Calculated properties

Within r2SCAN meta-GGA, Zn₂Pt₃O₈ [P4₃32] is found to have a crystallographic density Dx of 9.18 g/cc, a signed distance to the hull of all other phases (positive above) of 79 meV atom⁻¹ and a cohesive energy of the solid of 4.13 eV/atom. Within r2SCAN meta-GGA, ScZr₃C₃N [R3m] is found to have a crystallographic density Dx of 6.01 g/cc, a signed distance to the hull of all other phases (positive above) of 69 meV atom⁻¹, a cohesive energy of the solid of 7.32 eV/atom and a D(EF) of 0.13 per eV per atom. Mn₆Fe₂NbN₉ [C2/m] was studied in r2SCAN meta-GGA, where its crystallographic density Dx equals 6.49 g/cc, its signed distance to the hull of all other phases (positive above) equals 75 meV atom⁻¹, its cohesive energy of the solid equals 4.85 eV/atom and its D(EF) equals 0.36 per eV per atom. Mg₁₄Pt₁₆Tl₃ [P4/mmm] was studied in r2SCAN meta-GGA, where its crystallographic density Dx equals 12.17 g/cc, its signed distance to the hull of all other phases (positive above) equals 31 meV atom⁻¹, its cohesive energy of the solid equals 4.43 eV/atom and its D(EF) equals 0.24 per eV per atom. Within r2SCAN+rVV10, beta-SnSe [Cmcm] is found to have a crystallographic density Dx of 6.18 g/cc, a signed distance to the hull of all other phases (positive above) of 19 meV atom⁻¹ and a cohesive energy of the solid of 3.52 eV/atom. When SnSe (Pnma) is measured, the cohesive energy is 619 kJ/mol (heats of formation). When SnSe (orthorhombic, Pnma) is measured, the density is 6.18 g/cm³. Within r2SCAN meta-GGA, Co2BeZn [P4/mmm] is found to have a crystallographic density Dx of 7.57 g/cc, a signed distance to the hull of all other phases (positive above) of 50 meV atom⁻¹, a cohesive energy of the solid of 3.75 eV/atom and a D(EF) of 0.28 per eV per atom. Cu₂Ti₈O₁₇ [P1̄] was studied in r2SCAN+U, where its crystallographic density Dx equals 3.59 g/cc and its signed distance to the hull of all other phases (positive above) equals 83 meV atom⁻¹. HfPd2Zn [I4/mmm] was studied in r2SCAN meta-GGA, where its crystallographic density Dx equals 12.03 g/cc, its cohesive energy of the solid equals 4.71 eV/atom and its D(EF) equals 0.272 per eV per atom. CuAu₈In₇Se₁₆ [P2] was studied in r2SCAN meta-GGA, where its crystallographic density Dx equals 6.81 g/cc, its signed distance to the hull of all other phases (positive above) equals 52 meV atom⁻¹ and its cohesive energy of the solid equals 3.16 eV/atom. Within r2SCAN meta-GGA, wurtzite-derived Zn₃MoN₄ is found to have a crystallographic density Dx of 5.97 g/cc, a signed distance to the hull of all other phases (positive above) of -128 meV atom⁻¹ and a cohesive energy of the solid of 4.01 eV/atom. MnTi3O6 [I41/amd] was studied in r2SCAN meta-GGA, where its crystallographic density Dx equals 4.23 g/cc, its signed distance to the hull of all other phases (positive above) equals 49 meV atom⁻¹, its cohesive energy of the solid equals 6.39 eV/atom and its D(EF) equals 0.10 per eV per atom. Within r2SCAN+rVV10, Cd₂SF₂ [P3̄m1] is found to have a crystallographic density Dx of 6.22 g/cc, a signed distance to the hull of all other phases (positive above) of 27 meV atom⁻¹ and a cohesive energy of the solid of 3.31 eV/atom. Within r2SCAN+rVV10, HgV₂O₆ [C2/m] is found to have a crystallographic density Dx of 6.11 g/cc, a signed distance to the hull of all other phases (positive above) of 6 meV atom⁻¹ and a cohesive energy of the solid of 5.15 eV/atom. MgGaAlSnN₄ [P4̄2₁c] was studied in r2SCAN meta-GGA, where its crystallographic density Dx equals 4.98 g/cc, its signed distance to the hull of all other phases (positive above) equals 85 meV atom⁻¹ and its cohesive energy of the solid equals 4.56 eV/atom. Ca₉ReO₉ [P4/nmm] was studied in r2SCAN meta-GGA, where its crystallographic density Dx equals 4.38 g/cc, its signed distance to the hull of all other phases (positive above) equals 74 meV atom⁻¹, its cohesive energy of the solid equals 5.70 eV/atom and its D(EF) equals 0.05 per eV per atom. YCoSi [P4/nmm] was studied in r2SCAN meta-GGA, where its crystallographic density Dx equals 5.62 g/cc, its signed distance to the hull of all other phases (positive above) equals -26 meV atom⁻¹, its cohesive energy of the solid equals 5.20 eV/atom and its D(EF) equals 0.46 per eV per atom.